Simulation summary

| compound | symmetry | system | theory | remark | result |
|---|---|---|---|---|---|
| OH-terminated amorphous SiO2 (4.1 OH nm⁻²) | - | reaction [C5H8O2]H* + RuO4 → [C5H8O2]ORuO2(OH)* at a full inhibitor layer of pivalic acid (bound by tBuCOOH + OH* → C5H9O2* + H2O; 2.8 per nm²), less one molecule per cell,, simulation cell cross-section 1.45 nm² | r2SCAN+rVV10 | one patch of a glass that a learned potential made; the slab has a lower form | interatomic distance between the reacting hydrogen and oxygen atoms at the transition state 1.11 Å; interatomic distance between the reacting carbon and oxygen atoms at the transition state 2.45 Å; interatomic distance between the reacting carbon and hydrogen atoms at the transition state 1.50 Å |
| SiH4 adsorbate on monoclinic HfO2(001) bearing 7.6 bridging F per nm² from fluorination | - | 0.95 intact molecules per nm² | RPA+rSE@PBEsol//r2SCAN+rVV10 | not checked against measurements; one of several forms of this termination; the surface is metastable, as it has a lower form | adsorbate binding energy E_b (more negative = stronger binding) -0.46 eV |
| Rh_2/(2×1)-O/Mo(110) (θ_O = 0.5 ML, O at 3-fold hollow sites) | - | lowest-energy motif found, surface reactions not excluded | r2SCAN+rVV10 | this method missed its lab check; may include a change of the surface itself; it reacts with the surface, and a lower structure may well be missing | energy gain per atom on clustering of isolated adatoms (positive if clustering is favourable) 0.08 eV; energy per atom relative to the bulk metal 0.94 eV; binding energy per atom relative to free atoms (positive = bound) 4.85 eV |
| RuI adsorbed on Ru(0001) | - | - | rev-vdW-DF2 | a pose with a barely broken bond is lower; some starts fell apart, so it may be short-lived | sum of net atomic Bader charges over the adsorbate -0.20 e; work function change upon adsorption at one adsorbate per 1.02 nm² -0.28 eV; highest adsorbate normal-mode frequency (harmonic approximation) 205 1/cm |
| diamond cubic Si | Fd-3m | Ga on Si's site next to Ga on Si's site, charge -1, spin 1/2, about D3d symmetry, nucleus: Si with 4 Si at 2.36 Å, 4.39 Å from the atom with the most spin, mean of 6 alike | HSE | the isotropic part lacks core polarization | eigenvalue of A(²⁹Si) closest to zero 1.52 MHz; ²⁹Si principal hyperfine coupling constant (intermediate in magnitude) 1.97 MHz; largest-magnitude principal value of the ²⁹Si hyperfine tensor 2.21 MHz |
| otherwise bare amorphous InGaZnO4 slab carrying 7.7 adsorbed HCl per nm² | - | removal of one surface atom as GaCl3(g), 1.16 nm^2 surface supercell | rev-vdW-DF2//r2SCAN+rVV10 | not checked against measurements; a rebuilt layer, which a real surface needn't reach; an upper bound; one patch of a glass that a learned potential made | E_removal (easiest site found, any ligands from the surface) 3.65 eV |
| amorphous In-Ga-O with In:Ga = 1:1 | - | In atom (with a share of the trapped electrons; neighbours O at 2.15, 2.24, 2.24, 2.30 and 2.44 Å; nearest metal Ga at 2.68 Å; 2.86 Å from the defect) at interstitial H (charge -1; as a hydroxyl; nearest metals Ga at 2.4 Å, Ga at 2.5 Å, Ga at 2.5 Å, Ga at 2.8 Å and In at 2.9 Å) | r²SCAN | not checked against measurements; a learned potential made the glass; it may ionize in a larger cell; metals trap two of the electrons, and in HSE06 such forms are almost never as stable as charge +1; includes a lasting rearrangement of the glass; without the cell's charged background, about 0.2 eV higher per unit of positive charge; with the core hole its sign may differ | initial-state In 1s core-level shift (CLS) from the mean In binding energy in the defect-free film -0.07 eV; initial-state ΔBE(In 1s) vs. the same atom without the defect 0.02 eV |
| reaction AlH2(Cp)* → AlH(Cp)* + H* on Al/Ni-terminated NiAl(110) | - | - | rev-vdW-DF2 | this method puts whole depositions too far uphill | reaction energy with each species adsorbed separately -0.13 eV |
| O interstitial in 2:1:3 (In:Ga:Zn) amorphous In-Ga-Zn oxide | - | at a site where it rests at charge 0 as a peroxide ion, with O bonded to Zn at 1.99 Å, Zn at 2.01 Å, Zn at 2.41 Å, and O bonded to Zn at 2.05 Å, Zn at 2.18 Å, In at 2.27 Å | DD-PBE0 | a learned potential made the glass; not checked against measurements, and a related check on crystals missed; a single hole may be bound too weakly; one site in one model; includes a lasting rearrangement of the glass | transition level ε(0/-) measured down from the CBM 0.59 eV; transition level ε(-/2-) measured down from the CBM 1.15 eV; transition level ε(0/-) measured from the VBM 2.30 eV; transition level ε(-/2-) measured from the VBM 1.74 eV |
| Ge on S's site in free-standing monolayer 1T-HfS2 | - | - | HSE | such sites, shapes and spins missed their lab check | spin magnetic moment per supercell, charge state +2 0.0 μ_B; minimum Ge–S distance for defect charge +2 2.46 Å; vertical height of Ge above the outermost atomic layer of the monolayer, charge state +2 0.86 Å; Bader net charge on germanium in charge state +2 0.34 e; spin magnetic moment per supercell, charge state 0 2 μ_B; minimum Ge–Hf distance for defect charge 0 2.91 Å |
| unsupported (11-20) nanosheet of 10 cation layers taken from the wurtzite polymorph of GaN (P6_3mc) | - | 29 Å² surface cell, 1 HCl added to each of the top and bottom faces | r2SCAN+rVV10 | not checked against measurements | ⟨d_bond⟩ in cation layer 1 from the surface (both faces averaged) 1.946 Å; ⟨d_bond⟩ in cation layer 2 from the surface (both faces averaged) 1.940 Å; ⟨d_bond⟩ in cation layer 3 from the surface (both faces averaged) 1.952 Å; ⟨d_bond⟩ in cation layer 4 from the surface (both faces averaged) 1.948 Å; ⟨d_bond⟩ in cation layer 5 from the surface (both faces averaged) 1.948 Å |
| beta-Si3N4 | P63/m | Mn on Si's site, charge +1, spin 1, about Cs symmetry, nucleus: Si with 4 N at 1.72 to 1.78 Å, 3.02 Å from the atom with the most spin | DD-PBE0 on HSE06 geometries | the isotropic part lacks core polarization | isotropic HFCC of ²⁹Si -8.40 MHz; anisotropic ²⁹Si hyperfine constant b (A∥ = a + 2b) -0.99 MHz |
| additional F adatom on Ir(111) already carrying 7.8 F atoms/nm² | - | cell cross-section 1.03 nm^2 | r2SCAN+rVV10//rev-vdW-DF2 | the same calculation in rev-vdW-DF2 missed its lab check on clean surfaces | adsorption energy ΔE_ads (exothermic negative) -3.39 eV; ΔE_ads relative to the clean surface (positive = weaker adsorption) 0.13 eV |
| surface reaction CH3CH2CH2_ads → CH3CH2CH_ads + H_ads on Al3Sc(111), Al/Sc termination | - | - | rev-vdW-DF2 | this method missed its lab check | intrinsic activation energy of the surface step, from the adsorbed reactant 0.92 eV |
| ferroelectric orthorhombic ZrO2 | - | vanadium replacing Zr | DD-RSH-CAM | - | d_NN(V–O) at q = -2 2.10 Å; magnitude of the V displacement from its lattice site for defect charge -2 0.25 Å; d_NN(V–O) at q = -3 2.10 Å; magnitude of the V displacement from its lattice site for defect charge -3 0.23 Å |
| gas-phase reaction MoH2Cp2 + SiH3OSiOSiH3 → MoH(SiH(OSiH3)2)Cp2 | - | second reactant: a molecular model of a twofold Si, which is a silylene; surface modeled: silica | PW6B95-D3(BJ)//ωB97X-D3(BJ) | not checked against measurements | enthalpy change of the reaction at 298 K -199.6 kJ mol⁻¹ |
| clean W(110) | - | tetrakis(dimethylamido)hafnium adsorbed on a full inhibitor layer of trimethoxy(phenyl)silane (bound by SiPh(OMe)3 → SiC9H13O3* + ½ H2; 1.3 per nm²), simulation cell cross-section 1.48 nm² | transition-state theory on optB88-vdW//r2SCAN+rVV10 | not checked against measurements; with estimated vibrations | activation energy for molecular desorption from the Arrhenius equation at 250 °C 1.19 eV; log10 of the first-order rate constant for molecular desorption in s⁻¹ at 150 °C 4.9; log10 of the first-order rate constant for molecular desorption in s⁻¹ at 250 °C 7.7; log10 of the first-order rate constant for molecular desorption in s⁻¹ at 350 °C 9.5 |
| the gas-phase dissociative ionization e⁻ + InBr3(NCMe) → InBr2(NCMe) + Br⁺ + 2 e⁻ | - | NCMe: acetonitrile | PBE0-D3(BJ)//ωB97X-D3(BJ) | not checked against measurements | thermochemical threshold at 0 K 15.13 eV |
| amorphous phase of In-Ga-Zn-O with 10:1:1 cation stoichiometry | - | Ga atom (bonded to 4 O; 3.61 Å from the defect) at an O vacancy holding one H (charge -1; as H on metal; the missing O was bonded to 3 In; nearest metals In at 2.1 Å, In at 2.1 Å, In at 3.1 Å, In at 3.6 Å and Ga at 3.7 Å) | HSE06 on r2SCAN geometries | such values missed their lab check; a learned potential made the glass; it may ionize in a larger cell; metals trap two of the electrons, and in HSE06 such forms are almost never as stable as charge +1; includes a lasting rearrangement of the glass | ⁷¹Ga quadrupolar coupling constant C_Q -16.7 MHz |
| SiBr3I adsorbed on Si-terminated hexagonal MoSi2(10-11) | - | - | detailed balance with unit sticking on rev-vdW-DF2 | this method missed its lab check on binding energies | log10 k_des (s⁻¹) at 200 °C 11.5; log10 k_des (s⁻¹) at 300 °C 12.4; log10 k_des (s⁻¹) at 400 °C 13.0 |